Computed values

formula; symmetry; case; theory; result
F6 In1 Mn1 V1; P312; neutral F self-interstitial (F_{i}), periodic cell with 27 atoms; PBE0; "calculated gap between filled and empty levels 0.702 eV; net spin moment of the cell 20 μB; largest spin moment on one atom 4.439 μB"
In2Te5(I); -; In-site Si (SiIn) (site 2 of 2), 25% Si doping; HSE06+D3(BJ); calculated gap between filled and empty levels 0.000 eV
ordered In0.5Ga0.5As0.25Sb0.75; P3m1; As-site Te (TeAs), substituted fraction x = 1/4; HSEsol; calculated gap between filled and empty levels 0.000 eV
Mg3 O7 Zn4; C2; O-site N (NO) (site 3 of 4), substituted fraction x = 1/14; HSE06; "calculated gap between filled and empty levels 1.979 eV; net spin moment of the cell 1 μB; largest spin moment on one atom 0.663 μB"
Li2 O6 Si1 Te1; R3; neutral Si vacancy (VSi), periodic cell with 70 atoms; PBE0-1/3; "calculated gap between filled and empty levels 0.000 eV; net spin moment of the cell 4 μB; largest spin moment on one atom 0.743 μB"
Pt1 S2 Se4 Sn2; P3m1; neutral Se vacancy (VSe) (site 4 of 4), periodic cell with 36 atoms; rVV10; calculated gap between filled and empty levels 0.032 eV
ordered Ga0.625Al0.375As0.25Sb0.75; Pm; neutral Sb vacancy (VSb) (site 4 of 6), periodic cell with 32 atoms; HSE06; calculated gap between filled and empty levels 0.000 eV
CaSeO3; P21/c; H substituting for O (site 2 of 3), 1 in 24; DSH; "calculated gap between filled and empty levels 3.413 eV; net spin moment of the cell 1 μB; largest spin moment on one atom 0.238 μB"
Fe1 O6 Rb2 Se2; R-3m; neutral O self-interstitial (O_{i}), periodic cell with 44 atoms; vdW-DF-cx; calculated gap between filled and empty levels 0.000 eV
As2 Sn2 Te5; P-3m1; -; LDA; calculated gap between filled and empty levels 0.192 eV
Al1 As2 In5 Sb4; Pm; neutral Sb-on-In antisite (SbIn) (site 3 of 5), periodic cell with 24 atoms; PBEsol; calculated gap between filled and empty levels 0.000 eV
MgIn2Se4; Fd-3m; neutral Se interstitial, 28-atom cell; PBEsol; calculated gap between filled and empty levels 0.141 eV
Ga1 In5 P6; P3m1; neutral In vacancy (VIn) (site 3 of 5), periodic cell with 36 atoms; PBEsol; calculated gap between filled and empty levels 0.000 eV
ordered In0.375Ga0.25Al0.375As; Cm; Ga-site Sn (SnGa) (site 1 of 2), substituted fraction x = 1/6; HSE06; calculated gap between filled and empty levels 0.000 eV
Sb2 Sn1 Te4; R-3m; Sb-site Nb (NbSb), substituted fraction x = 1/8; HSE06; "calculated gap between filled and empty levels 0.000 eV; net spin moment of the cell 2 μB; largest spin moment on one atom 1.572 μB"
As3 Bi1 Ga4; Amm2; As-site Ge (GeAs) (site 1 of 2), 8.33% Ge doping; HSE06; calculated gap between filled and empty levels 0.000 eV
Pd1 S4 Zr2; I4_1/amd; neutral S self-interstitial (S_{i}), periodic cell with 28 atoms; r²SCAN; calculated gap between filled and empty levels 0.000 eV
Cl1 H2 Li1 O1; Pmma; O-site N (NO), substituted fraction x = 1/8; HSE06; "calculated gap between filled and empty levels 3.552 eV; net spin moment of the cell 1 μB; largest spin moment on one atom 0.629 μB"
Sr2OsO6; P-3; Na substituting for Sr, 1 in 6; PBEsol0; "calculated gap between filled and empty levels 0.575 eV; net spin moment of the cell 1 μB; largest spin moment on one atom 0.245 μB"
HfSeTe; I-4m2; Sb substituting for Se, 1 in 8; rev-vdW-DF2; calculated gap between filled and empty levels 0.000 eV
CdZn7S6Se2; Cm; I substituting for S (site 1 of 6), 1 in 12; HSE06; calculated gap between filled and empty levels 0.000 eV
Cd4Se3Te; Pm; -; LDA; calculated gap between filled and empty levels 0.132 eV
Ga8Te4Se3S; P1; -; LDA; calculated gap between filled and empty levels 0.076 eV
hexagonal CdSe; -; Se-site C (CSe), substituted fraction x = 1/18; r2SCANh; "calculated gap between filled and empty levels 0.816 eV; net spin moment of the cell 2 μB; largest spin moment on one atom 1.008 μB"